A two-dimensional structure of SnBiSbTe4 was studied in r²SCAN, where its ionization potential (IP) equals 5.1 eV.
Within HSE06, a (0 1 0)-oriented surface of KCl2 in C2/m (4.3 Å thick film) is found to have an ionization potential (IP) of 7.2 eV.
A (0001)-oriented surface of K2Na2HgAs2 in R-3m (9.4 Å thick film) was studied in LDA, where its ionization potential (IP) equals 2.4 eV.
A two-dimensional structure of AsSeCl in P3m1 (number of layers: 2) was studied in LDA (remark: doubtful), where its ionization potential (IP) equals 4.7 eV.
Within LDA, a (0 1 0)-oriented surface of Ta2SnO6 in C2/m (7.7 Å thick film) is found to have an ionization potential (IP) of 6.0 eV.
A two-dimensional structure of SiAs2 was studied in r²SCAN, where its ionization potential (IP) equals 5.6 eV.
A (10-10) film of Rb2NaRhBr6 (about 13 Å thick (on the ordered crystal's own axes), with K for the outermost Rb) was studied in r²SCAN, where its ionization potential (IP) equals 5.8 eV.
A two-dimensional structure of BiSeBr in P63mc (1L nanosheet) was studied in PBEsol+D3(BJ) (remark: doubtful), where its ionization potential (IP) equals 6.3 eV.
A (10-10)-oriented surface of MgTiN2 in R-3m (3.5 Å thick film) was studied in PBEsol, where its ionization potential (IP) equals 3.9 eV.
The (001) surface of BaAg2GeS4 in I222 (4.0 Å film) was studied in PBEsol, where its ionization potential (IP) equals 5.7 eV.
Within PBEsol, a two-dimensional structure of Nb2Mo2O11 in R-3m (1L nanosheet) is found to have an ionization potential (IP) of 8.7 eV.
Within HISS, a (1 1 0)-oriented surface of Rb2PdF3Cl in Amm2 (7.1 Å thick film) is found to have an ionization potential (IP) of 6.9 eV.